Computed values

N-type carriers in PN₂H in P2₁2₁2₁ was studied in HSE06 + spin-orbit coupling, where its Seebeck coefficient at 300 K (doping 1e+18 per cm³) equals -502 μV/K, its Seebeck coefficient at 300 K (doping 1e+19 per cm³) equals -310 μV/K, its Seebeck coefficient at 300 K (doping 1e+20 per cm³) equals -160 μV/K and its Seebeck coefficient at 300 K (doping 1e+21 per cm³) equals -54 μV/K.

Within r2SCAN + spin-orbit coupling, free holes in double perovskite Sr₂YTaO₆ (remark: The holes are so heavy that they may hop rather than move in bands, which the calculation assumes) is found to have a Seebeck coefficient at 300 K (doping 1e+18 per cm³) of 801 μV/K, a Seebeck coefficient at 300 K (doping 1e+19 per cm³) of 603 μV/K, a Seebeck coefficient at 300 K (doping 1e+20 per cm³) of 405 μV/K and a Seebeck coefficient at 300 K (doping 1e+21 per cm³) of 208 μV/K.

Within r2SCAN + spin-orbit coupling, n-type carriers in BaYCuSe₃ in Cmcm is found to have a Seebeck coefficient at 300 K (doping 1e+18 per cm³) of -435 μV/K, a Seebeck coefficient at 300 K (doping 1e+19 per cm³) of -242 μV/K and a Seebeck coefficient at 300 K (doping 1e+20 per cm³) of -85 μV/K.

Free holes in hexagonal delafossite CuScO₂ was studied in r2SCAN + spin-orbit coupling, where its Seebeck coefficient at 300 K (doping 1e+18 per cm³) equals 834 μV/K, its Seebeck coefficient at 300 K (doping 1e+19 per cm³) equals 636 μV/K, its Seebeck coefficient at 300 K (doping 1e+20 per cm³) equals 437 μV/K and its Seebeck coefficient at 300 K (doping 1e+21 per cm³) equals 237 μV/K.

Free holes in CaPtP in Pmc2₁ was studied in r2SCAN + spin-orbit coupling (remark: The undoped crystal's own electrons and holes change the coefficient by 10 μV/K or more up to 10²⁰ per cm³ at 300 K, up to 10²⁰ at 600 K and up to 10²¹ at 900 K, and the second set's often at heavier doping and lower temperature too. Those values, of which some even have their sign reversed, hang on the overlap, and on giving electrons and holes the same relaxation time. r2SCAN can close a real gap. HSE06 gives these bands no gap), where its Seebeck coefficient at 300 K (doping 1e+18 per cm³) equals -23 μV/K, its Seebeck coefficient at 300 K (doping 1e+19 per cm³) equals -21 μV/K, its Seebeck coefficient at 300 K (doping 1e+20 per cm³) equals -2 μV/K and its Seebeck coefficient at 300 K (doping 1e+21 per cm³) equals 19 μV/K.

Electrons in AgMgF3 in R-3c was studied in r2SCAN + spin-orbit coupling, where its Seebeck coefficient at 300 K (doping 1e+18 per cm³) equals -402 μV/K, its Seebeck coefficient at 300 K (doping 1e+19 per cm³) equals -211 μV/K and its Seebeck coefficient at 300 K (doping 1e+20 per cm³) equals -67 μV/K.

Within HSE06 + spin-orbit coupling, electrons in BaZnZr2N4 in Cmcm is found to have a Seebeck coefficient at 300 K (doping 1e+18 per cm³) of -414 μV/K, a Seebeck coefficient at 300 K (doping 1e+19 per cm³) of -223 μV/K and a Seebeck coefficient at 300 K (doping 1e+20 per cm³) of -75 μV/K.

Free holes in perovskite CsCdF₃ was studied in HSE06 + spin-orbit coupling, where its Seebeck coefficient at 300 K (doping 1e+18 per cm³) equals 696 μV/K, its Seebeck coefficient at 300 K (doping 1e+19 per cm³) equals 497 μV/K, its Seebeck coefficient at 300 K (doping 1e+20 per cm³) equals 299 μV/K and its Seebeck coefficient at 300 K (doping 1e+21 per cm³) equals 105 μV/K.

N-type carriers in InAs₃O₉ in Cc was studied in r2SCAN + spin-orbit coupling, where its Seebeck coefficient at 300 K (doping 1e+18 per cm³) equals -398 μV/K, its Seebeck coefficient at 300 K (doping 1e+19 per cm³) equals -208 μV/K and its Seebeck coefficient at 300 K (doping 1e+20 per cm³) equals -66 μV/K.

Within HSE06 + spin-orbit coupling, free holes in Cd₂P₃Cl in C2/c is found to have a Seebeck coefficient at 300 K (doping 1e+18 per cm³) of 475 μV/K, a Seebeck coefficient at 300 K (doping 1e+19 per cm³) of 281 μV/K, a Seebeck coefficient at 300 K (doping 1e+20 per cm³) of 115 μV/K and a Seebeck coefficient at 300 K (doping 1e+21 per cm³) of 46 μV/K.

N-type carriers in ZrAl₈C₇ in R3̄m was studied in r2SCAN + spin-orbit coupling (remark: The undoped crystal's own electrons and holes change the coefficient by 10 μV/K or more up to 10²⁰ per cm³ at 300 K, up to 10²⁰ at 600 K and up to 10²⁰ at 900 K, and the second set's often at heavier doping and lower temperature too. Those values hang on the overlap, and on giving electrons and holes the same relaxation time. r2SCAN can close a real gap. HSE06 gives these bands a gap of 0.30 eV), where its Seebeck coefficient at 300 K (doping 1e+18 per cm³) equals -72 μV/K, its Seebeck coefficient at 300 K (doping 1e+19 per cm³) equals -74 μV/K, its Seebeck coefficient at 300 K (doping 1e+20 per cm³) equals -86 μV/K and its Seebeck coefficient at 300 K (doping 1e+21 per cm³) equals -21 μV/K.

N-type carriers in 6R-PbI₂ was studied in HSE06 + spin-orbit coupling, where its Seebeck coefficient at 300 K (doping 1e+18 per cm³) equals -444 μV/K, its Seebeck coefficient at 300 K (doping 1e+19 per cm³) equals -253 μV/K, its Seebeck coefficient at 300 K (doping 1e+20 per cm³) equals -101 μV/K and its Seebeck coefficient at 300 K (doping 1e+21 per cm³) equals -16 μV/K.

Free holes in CaC₂ in I4/mmm was studied in HSE06 + spin-orbit coupling, where its Seebeck coefficient at 300 K (doping 1e+18 per cm³) equals 644 μV/K, its Seebeck coefficient at 300 K (doping 1e+19 per cm³) equals 446 μV/K, its Seebeck coefficient at 300 K (doping 1e+20 per cm³) equals 249 μV/K and its Seebeck coefficient at 300 K (doping 1e+21 per cm³) equals 80 μV/K.

Holes in Ca3(AsO4)2 in R-3m was studied in HSE06 + spin-orbit coupling, where its Seebeck coefficient at 300 K (doping 1e+18 per cm³) equals 723 μV/K, its Seebeck coefficient at 300 K (doping 1e+19 per cm³) equals 525 μV/K, its Seebeck coefficient at 300 K (doping 1e+20 per cm³) equals 330 μV/K and its Seebeck coefficient at 300 K (doping 1e+21 per cm³) equals 151 μV/K.

Within HSE06 + spin-orbit coupling, free holes in HgBeS₂ in I4̄2d is found to have a Seebeck coefficient at 300 K (doping 1e+18 per cm³) of 538 μV/K, a Seebeck coefficient at 300 K (doping 1e+19 per cm³) of 347 μV/K, a Seebeck coefficient at 300 K (doping 1e+20 per cm³) of 189 μV/K and a Seebeck coefficient at 300 K (doping 1e+21 per cm³) of 80 μV/K.

N-type carriers in Sr₆Y₂Al₄O₁₅ in C2 was studied in HSE06 + spin-orbit coupling, where its Seebeck coefficient at 300 K (doping 1e+18 per cm³) equals -383 μV/K, its Seebeck coefficient at 300 K (doping 1e+19 per cm³) equals -195 μV/K and its Seebeck coefficient at 300 K (doping 1e+20 per cm³) equals -59 μV/K.

Free holes in Rb₂O₂H₂SeCl₄ in Cmc2₁ was studied in r2SCAN + spin-orbit coupling, where its Seebeck coefficient at 300 K (doping 1e+18 per cm³) equals 618 μV/K, its Seebeck coefficient at 300 K (doping 1e+19 per cm³) equals 421 μV/K, its Seebeck coefficient at 300 K (doping 1e+20 per cm³) equals 232 μV/K and its Seebeck coefficient at 300 K (doping 1e+21 per cm³) equals 83 μV/K.

Free holes in ordered Ga₀.₂Al₀.₈Sb in Imm2 was studied in HSE06 + spin-orbit coupling, where its Seebeck coefficient at 300 K (doping 1e+18 per cm³) equals 423 μV/K, its Seebeck coefficient at 300 K (doping 1e+19 per cm³) equals 232 μV/K, its Seebeck coefficient at 300 K (doping 1e+20 per cm³) equals 83 μV/K and its Seebeck coefficient at 300 K (doping 1e+21 per cm³) equals 25 μV/K.

Within r2SCAN + spin-orbit coupling, electrons in Cs2TeI6 in Fm-3m is found to have a Seebeck coefficient at 300 K (doping 1e+18 per cm³) of -454 μV/K, a Seebeck coefficient at 300 K (doping 1e+19 per cm³) of -261 μV/K, a Seebeck coefficient at 300 K (doping 1e+20 per cm³) of -99 μV/K and a Seebeck coefficient at 300 K (doping 1e+21 per cm³) of -22 μV/K.

N-type carriers in orthorhombic LaTaO₄ was studied in r2SCAN + spin-orbit coupling, where its Seebeck coefficient at 300 K (doping 1e+18 per cm³) equals -570 μV/K, its Seebeck coefficient at 300 K (doping 1e+19 per cm³) equals -374 μV/K, its Seebeck coefficient at 300 K (doping 1e+20 per cm³) equals -196 μV/K and its Seebeck coefficient at 300 K (doping 1e+21 per cm³) equals -89 μV/K.

Within HSE06 + spin-orbit coupling, free holes in BaMg₂Ge₂ in I4/mmm is found to have a Seebeck coefficient at 300 K (doping 1e+18 per cm³) of 0 μV/K, a Seebeck coefficient at 300 K (doping 1e+19 per cm³) of 0 μV/K, a Seebeck coefficient at 300 K (doping 1e+20 per cm³) of 2 μV/K and a Seebeck coefficient at 300 K (doping 1e+21 per cm³) of 12 μV/K.

Electrons in Zn2GeSiAs4 in I-42m was studied in HSE06 + spin-orbit coupling, where its Seebeck coefficient at 300 K (doping 1e+18 per cm³) equals -326 μV/K, its Seebeck coefficient at 300 K (doping 1e+19 per cm³) equals -148 μV/K and its Seebeck coefficient at 300 K (doping 1e+20 per cm³) equals -47 μV/K.

Within HSE06 + spin-orbit coupling, free holes in Cu(C₄H₄N₂)(SCN) in P2₁ is found to have a Seebeck coefficient at 300 K (doping 1e+18 per cm³) of 573 μV/K, a Seebeck coefficient at 300 K (doping 1e+19 per cm³) of 375 μV/K, a Seebeck coefficient at 300 K (doping 1e+20 per cm³) of 179 μV/K and a Seebeck coefficient at 300 K (doping 1e+21 per cm³) of 77 μV/K.

Within r2SCAN + spin-orbit coupling, n-type carriers in stannite Cu₂ZnGeTe₄ (remark: The undoped crystal's own electrons and holes change the coefficient by 10 μV/K or more up to 10²⁰ per cm³ at 300 K, up to 10²⁰ at 600 K and up to 10²⁰ at 900 K, and the second set's often at heavier doping and lower temperature too. Those values hang on the overlap, and on giving electrons and holes the same relaxation time. r2SCAN can close a real gap. HSE06 gives these bands a gap of 0.22 eV) is found to have a Seebeck coefficient at 300 K (doping 1e+18 per cm³) of -6 μV/K, a Seebeck coefficient at 300 K (doping 1e+19 per cm³) of -8 μV/K, a Seebeck coefficient at 300 K (doping 1e+20 per cm³) of -28 μV/K and a Seebeck coefficient at 300 K (doping 1e+21 per cm³) of -27 μV/K.

Within HSE06 + spin-orbit coupling, free holes in Cu₂BeSiSe₄ in I4̄2m is found to have a Seebeck coefficient at 300 K (doping 1e+18 per cm³) of 438 μV/K, a Seebeck coefficient at 300 K (doping 1e+19 per cm³) of 257 μV/K, a Seebeck coefficient at 300 K (doping 1e+20 per cm³) of 132 μV/K and a Seebeck coefficient at 300 K (doping 1e+21 per cm³) of 48 μV/K.

Free holes in YO(NO₃) in Pcca was studied in r2SCAN + spin-orbit coupling, where its Seebeck coefficient at 300 K (doping 1e+18 per cm³) equals 771 μV/K, its Seebeck coefficient at 300 K (doping 1e+19 per cm³) equals 573 μV/K, its Seebeck coefficient at 300 K (doping 1e+20 per cm³) equals 375 μV/K and its Seebeck coefficient at 300 K (doping 1e+21 per cm³) equals 178 μV/K.

Within HSE06 + spin-orbit coupling, n-type carriers in γ-InSe is found to have a Seebeck coefficient at 300 K (doping 1e+18 per cm³) of -231 μV/K, a Seebeck coefficient at 300 K (doping 1e+19 per cm³) of -81 μV/K and a Seebeck coefficient at 300 K (doping 1e+20 per cm³) of -22 μV/K.

Within HSE06 + spin-orbit coupling, electrons in YbMgNiH4 in P213 is found to have a Seebeck coefficient at 300 K (doping 1e+18 per cm³) of -683 μV/K, a Seebeck coefficient at 300 K (doping 1e+19 per cm³) of -485 μV/K, a Seebeck coefficient at 300 K (doping 1e+20 per cm³) of -290 μV/K and a Seebeck coefficient at 300 K (doping 1e+21 per cm³) of -115 μV/K.

Free holes in ZnSe in Fm3̄m was studied in HSE06 + spin-orbit coupling, where its Seebeck coefficient at 300 K (doping 1e+18 per cm³) equals 47 μV/K, its Seebeck coefficient at 300 K (doping 1e+19 per cm³) equals 48 μV/K, its Seebeck coefficient at 300 K (doping 1e+20 per cm³) equals 62 μV/K and its Seebeck coefficient at 300 K (doping 1e+21 per cm³) equals 81 μV/K.

Within HSE06 + spin-orbit coupling, n-type carriers in CaSiF₆ in Fm3̄m is found to have a Seebeck coefficient at 300 K (doping 1e+18 per cm³) of -434 μV/K, a Seebeck coefficient at 300 K (doping 1e+19 per cm³) of -241 μV/K and a Seebeck coefficient at 300 K (doping 1e+20 per cm³) of -84 μV/K.

Within r2SCAN + spin-orbit coupling, electrons in Na2TeO3 in P21/c is found to have a Seebeck coefficient at 300 K (doping 1e+18 per cm³) of -586 μV/K, a Seebeck coefficient at 300 K (doping 1e+19 per cm³) of -389 μV/K, a Seebeck coefficient at 300 K (doping 1e+20 per cm³) of -199 μV/K and a Seebeck coefficient at 300 K (doping 1e+21 per cm³) of -59 μV/K.

N-type carriers in BaB₆ in Pm3̄m was studied in r2SCAN + spin-orbit coupling (remark: The undoped crystal's own electrons and holes change the coefficient by 10 μV/K or more up to 10¹⁹ per cm³ at 300 K, up to 10²⁰ at 600 K and up to 10²⁰ at 900 K, and the second set's often at heavier doping and lower temperature too. Those values hang on the gap, and on giving electrons and holes the same relaxation time. r2SCAN usually makes a gap too narrow. HSE06 gives these bands a gap of 0.40 eV), where its Seebeck coefficient at 300 K (doping 1e+18 per cm³) equals -5 μV/K, its Seebeck coefficient at 300 K (doping 1e+19 per cm³) equals -85 μV/K and its Seebeck coefficient at 300 K (doping 1e+20 per cm³) equals -76 μV/K.